At the r2SCAN+rVV10 level, a free-standing fluorite-type CeO2 (Fm-3m) nanosheet with (110) faces and 8 cation layers (pristine surfaces, ε_biaxial = -2%) (remark: not checked against measurements) shows an in-plane stress σ along the 5.32 Å cell vector (bulk reference at the same strain, + tensile, − compressive) of -7.64 GPa, an in-plane σ_bulk perpendicular to the 5.32 Å cell edge at the same strain (σ > 0 in tension) of -4.99 GPa, a bulk shear stress magnitude τ at the same strain (in-plane, along the 5.32 Å cell edge) of 0.02 GPa, a tensile surface stress along the 5.32 Å in-plane lattice vector (compression negative) of -0.06 N/m, a tension-positive surface stress at right angles to the cell's 5.32 Å side of 3.64 N/m and an absolute value of the shear surface stress τxy with x parallel to the 5.32 Å lattice vector of 0.01 N/m.